First-principles data

HSE06 gives Ag2FeGeSe4 (No. 6) a calculated max. energy gap near EF of 1.363 eV, a calculated E_LUMO − E_HOMO of 1.363 eV and a largest single-site spin moment (m_max) of 3.578 μB.